Simulation summary

Q: What does PBEsol give for calcium imide in R3m?
A: The energy of formation is -0.84 eV per atom.